First-principles data

Q: What does r²SCAN give for the (101) facet of CoErGa (Pnma)?
A: The adsorption energy of intact NH3 (r²SCAN) is -1.06 eV.